At the r2SCAN level, YMg2Ni (Cmcm) shows a net spin moment of 0.00 Bohr magnetons per atom. At the r2SCAN level, the (210) Ta₂Re₅GeB₂ surface (P4/mbm, #127) shows a surface energy γ of 2.86 J/m^2. At the HSE06 level, Cd₂SiS₄ (Pnma, #62) shows a calculated E_gap of 2.79 eV. At the r2SCAN level, WCoNi₂ (I4/mmm, #139) shows a ρ of 12.91 g/cm3, an energy relative to competing phases of 78 meV atom⁻¹, a cohesive energy (E_coh) of 5.47 eV atom⁻¹ and a D(E_F) of 0.68 per eV per atom. According to r²SCAN+rVV10, Sc7InGa2S12 (P-1) has a volume per atom of 21.6 A^3/atom. At the HSE06 level, CaHgO2 (R-3m) shows a formation energy from the elements of -1.77 eV atom⁻¹. According to r2SCAN, the (112) Y₂IrGe₆ surface (Cmce, #64) has a surface energy γ of 1.22 J/m^2. According to HSE06, Ca₃Al₂Te₂O₁₂ (I4₁/acd, #142) has a calculated direct gap E_g^dir of 4.83 eV.